Computed values

| formula | system | method | ⁶⁹Ga quadrupolar coupling constant CQ [MHz] | Voronoi atomic spin population ρ [electrons] |
|---|---|---|---|---|
| gallium mononitride (GaN) | Os_Ga, charge 0, spin 1/2, about Cs symmetry, nucleus: Ga with 4 N at 1.94 to 1.97 Å, 3.32 Å from the atom with the most spin, mean of 2 alike | r²SCAN on HSE06 geometries | 5.71 | 0.007 |
| β-gallium sesquioxide | nearest-neighbor Ca_Ga–Zr_Ga pair, charge +1, spin 1/2, on the Ga site with 6 O at a mean 2.00 Å and the Ga site with 6 O at a mean 2.00 Å, about C1 symmetry, nucleus: Ga with 4 O at 1.80 to 1.91 Å, 1.91 Å from the atom with the most spin | PBEsol on HSE06 geometries | 28.6 | -0.003 |